formula & symmetry & system & functional & remark & result \\
\hline
TiZrMg$_{2}$O$_{6}$ & #99 & In-on-Ti substitution, substituted fraction x = 1/4 & SCAN+rVV10 & doubtful: the moment doesn't fit the electron count, so bands are partly filled on this k-mesh & net spin magnetisation per cell 0.777 μ_B; largest local spin magnetic moment μ$_{spin}$ 0.535 μ_B \\
Ta2VO6 & P42/mnm & Ge substituting for O (site 1 of 2), 1 in 24 & r2SCAN+rVV10 & not the ground state & net spin magnetisation per cell 12 μ_B; largest local spin magnetic moment μ$_{spin}$ 2.273 μ_B \\
KNa2ScBr6 & R3 & Zr substituting for Sc, 1 in 4 & DFT-PBEsol & - & net spin magnetisation per cell 1 μ_B; largest local spin magnetic moment μ$_{spin}$ 0.620 μ_B \\
M-yttrium orthotantalate & - & Ba-on-Y substitution, substituted fraction x = 1/4 & AM05 & - & net spin magnetisation per cell 0.999 μ_B; largest local spin magnetic moment μ$_{spin}$ 0.342 μ_B \\
copper zinc silicon selenide (Cu$_{2}$ZnSiSe$_{4}$) & #121 & In-on-Zn substitution, substituted fraction x = 1/4 & DFT-PBEsol & doubtful & net spin magnetisation per cell 0.324 μ_B; largest local spin magnetic moment μ$_{spin}$ 0.069 μ_B \\
RbSn2Cl5 & I4/mcm & Ga substituting for Sn, 12.5% Ga & DFT-PBEsol & - & net spin magnetisation per cell 1 μ_B; largest local spin magnetic moment μ$_{spin}$ 0.377 μ_B \\
Cu$_{2}$LaMg$_{6}$ & #123 & Mn-on-Cu substitution, x_Mn = 12.5% & DFT-HSE06 & - & net spin magnetisation per cell 3.923 μ_B; largest local spin magnetic moment μ$_{spin}$ 4.335 μ_B \\
HfVO4 & C2/m & Bi substituting for V, 1 in 6 & DFT-PBEsol & - & net spin magnetisation per cell 4 μ_B; largest local spin magnetic moment μ$_{spin}$ 0.688 μ_B \\
AgCd2InS4 & I-42m & Ti substituting for In, 1 in 5 & DFT-PBEsol & doubtful: the moment doesn't fit the electron count, so bands are partly filled on this k-mesh & net spin magnetisation per cell 0.750 μ_B; largest local spin magnetic moment μ$_{spin}$ 0.561 μ_B \\
BaTiAs2O8 & P-3 & N substituting for O (4-fold site), 1 in 24 & PBEsol+SOC & - & net spin magnetisation per cell 1 μ_B; largest local spin magnetic moment μ$_{spin}$ 0.540 μ_B; max. abs. orbital moment on a single atom 0.031 μ_B \\
Sr$_{2}$OTe & #63 & Br-on-Te substitution, substituted fraction x = 1/8 & DFT-PBEsol & doubtful & net spin magnetisation per cell 0.332 μ_B; largest local spin magnetic moment μ$_{spin}$ 0.005 μ_B \\
CaSr$_{2}$I$_{6}$ & - & Se-on-I substitution (next to 2 Ca and 1 Sr) in a sheet, substituted fraction x = 1/18 & r2SCAN+rVV10 & - & net spin magnetisation per cell 1 μ_B; largest local spin magnetic moment μ$_{spin}$ 0.603 μ_B \\
PbFrCO$_{3}$F & #187 & neutral Fr vacancy, cell size N$_{atoms}$ = 28 & DFT-PBEsol & doubtful & net spin magnetisation per cell 0.293 μ_B; largest local spin magnetic moment μ$_{spin}$ 0.030 μ_B \\
zinc metasilicate (ZnSiO$_{3}$) & #72 & Mo-on-Si substitution, substituted fraction x = 1/8 & DFT-r2SCAN & - & net spin magnetisation per cell 2 μ_B \\
Tl$_{3}$NaBr$_{4}$ & #65 & Te-on-Br substitution (next to 2 Na and 4 Tl), x_Te = 25% & DFT-PBEsol & doubtful & net spin magnetisation per cell 0.333 μ_B; largest local spin magnetic moment μ$_{spin}$ 0.156 μ_B \\
Al$_{2}$Ga$_{2}$P$_{3}$As & #156 & neutral Al vacancy (next to 4 P), cell size N$_{atoms}$ = 32 & DFT-PBEsol & doubtful & net spin magnetisation per cell 0.923 μ_B \\
Nb$_{2}$AlScO$_{8}$ & #8 & neutral Al-on-Nb antisite defect (5-fold site), cell size N$_{atoms}$ = 36 & DFT (LDA) & - & net spin magnetisation per cell 2.002 μ_B; largest local spin magnetic moment μ$_{spin}$ 0.595 μ_B \\
K$_{3}$BP$_{2}$ & #15 & neutral P vacancy, cell size N$_{atoms}$ = 24 & WC & - & net spin magnetisation per cell 1 μ_B; largest local spin magnetic moment μ$_{spin}$ 0.274 μ_B \\
AgCu2PS4 & Pmn21 & Mn substituting for Cu, 1 in 8 & DFT-r2SCAN & - & net spin magnetisation per cell 4 μ_B; largest local spin magnetic moment μ$_{spin}$ 3.984 μ_B \\
MnAuCs$_{2}$Br$_{6}$ & #139 & neutral native Cs interstitial, cell size N$_{atoms}$ = 30 & DFT-PBEsol & - & net spin magnetisation per cell 13 μ_B; largest local spin magnetic moment μ$_{spin}$ 3.962 μ_B \\
Nb$_{2}$ScYO$_{8}$ & #5 & Cl-on-O substitution (site 4 of 4), substituted fraction x = 1/16 & DFT-PBEsol & - & net spin magnetisation per cell 1 μ_B; largest local spin magnetic moment μ$_{spin}$ 0.378 μ_B \\
W2SSe2Te & P3m1 & neutral W vacancy (next to 3 Se and 3 Te), 24-atom cell & optB88-vdW & doubtful & net spin magnetisation per cell 0.218 μ_B; largest local spin magnetic moment μ$_{spin}$ 0.036 μ_B \\
Hf$_{4}$SSe$_{7}$ & #6 & Ta-on-Hf substitution (site 3 of 4), substituted fraction x = 1/8 & GAM & doubtful & net spin magnetisation per cell 1 μ_B; largest local spin magnetic moment μ$_{spin}$ 0.485 μ_B \\
FeTlK$_{2}$O$_{4}$ & #82 & Ni-on-Fe substitution, substituted fraction x = 1/4 & BLYP & not the ground state & net spin magnetisation per cell 17.93 μ_B; largest local spin magnetic moment μ$_{spin}$ 3.818 μ_B \\
AlCd$_{2}$LiSe$_{4}$ & #82 & Pb-on-Al substitution, substituted fraction x = 1/5 & PBEsol+D3(BJ) & - & net spin magnetisation per cell 0.926 μ_B; largest local spin magnetic moment μ$_{spin}$ 0.096 μ_B \\
C1 Mn1 O3 & P2/c, #13 & neutral Mn vacancy, 40-atom cell & r2SCAN+rVV10 & not the ground state & net spin magnetisation per cell 33 μ_B; largest local spin magnetic moment μ$_{spin}$ 4.404 μ_B \\
VCaO$_{2}$ & #12 & Ti-on-vanadium substitution, substituted fraction x = 1/8 & BLYP & doubtful: the moment doesn't fit the electron count, so bands are partly filled on this k-mesh & net spin magnetisation per cell 1.125 μ_B; largest local spin magnetic moment μ$_{spin}$ 2.357 μ_B \\
SnSrF$_{6}$ & #225 & Ga-on-Sn substitution, substituted fraction x = 1/4 & DFT-PBEsol & - & net spin magnetisation per cell 1 μ_B; largest local spin magnetic moment μ$_{spin}$ 0.157 μ_B \\
NH$_{4}$At & #215 & O-on-N substitution, substituted fraction x = 1/8 & r2SCAN+rVV10 & doubtful & net spin magnetisation per cell 0.481 μ_B; largest local spin magnetic moment μ$_{spin}$ 0.032 μ_B \\
Rh2O3(II)-type diiron trioxide & - & Se-on-O substitution (site 1 of 2), substituted fraction x = 1/24 & DFT-HSE06 & doubtful: the run may have ended in a false, metastable or unconverged electronic or spin state & net spin magnetisation per cell 64 μ_B \\
LuYGe$_{2}$O$_{7}$ & #5 & H-on-O substitution (site 3 of 4), substituted fraction x = 1/21 & DFT-PBEsol & - & net spin magnetisation per cell 0.999 μ_B; largest local spin magnetic moment μ$_{spin}$ 0.086 μ_B \\
Mg2SiO4 & Fd-3m & Mn substituting for Si, 1 in 8 & DFT-PBEsol & - & net spin magnetisation per cell 3 μ_B; largest local spin magnetic moment μ$_{spin}$ 2.348 μ_B \\